Simulation summary

Q: What does HISS give for monoclinic Zr2CoNi (space group P21/m)?
A: The volume is 16.0 Å³/atom.

Q: What does SevenNet-l3i5 (machine-learned potential) give for cubic Ag3BiSe4 (space group P-43m)?
A: The shear modulus (Hill average) is 6.95 GPa, the Young's modulus (Hill average) is 19.69 GPa, the elastic constant C11 is 45.46 GPa, the elastic constant C12 is 36.38 GPa, the elastic constant C44 is 9.24 GPa and the Poisson's ratio (Hill average) is 0.417.

Task: estimate the DFT (LDA) result for tetragonal NbNi (space group P4/mmm).
Answer: elastic constant C13 174.7 GPa, elastic constant C33 337.4 GPa, elastic constant C44 119.5 GPa, Poisson's ratio (Hill average) 0.391, longitudinal speed of sound in a polycrystal 5.611 km/s and transverse speed of sound in a polycrystal 2.376 km/s

Task: estimate the DFT (LDA) result for monoclinic CaGeI4 (space group C2/m) (remark: without LO-TO splitting).
Answer: top optical phonon 218 cm-1

Q: What does hybrid DFT (HSE06) give for tetragonal ScHfV2P2 (space group I4mm)?
A: The density of states within about 0.2 eV of the Fermi level is 0.285 states/eV per atom, the shear modulus (Hill average) is 108.5 GPa, the Young's modulus (Hill average) is 269.9 GPa, the elastic constant C11 is 266.2 GPa, the elastic constant C12 is 161.7 GPa and the elastic constant C13 is 94.90 GPa.

Q: What does GW (G0W0@PBEsol) give for monoclinic InAlBAs3 (space group Cm)?
A: The calculated band gap is 0.90 eV.

Q: What does DFT-PBEsol give for orthorhombic Al3Ni2 (space group Cmmm)?
A: The density is 4.915 g/cm³, the mean distance to the nearest neighbour is 2.461 Å, the lattice constant a is 4.058 Å, the lattice constant b is 11.94 Å, the lattice constant c is 2.766 Å and the mean distance from the Al site to its first shell of neighbours is 2.777 Å.
As measured, Al3Ni2 (P-3m1) has a density of 4.9 g/cm³.

Task: estimate the TPSS result for orthorhombic Al5PBi2Sb2 (space group Imm2) (remark: doubtful: it includes the strain energy of another functional's geometry).
Answer: energy of formation -0.06 eV/atom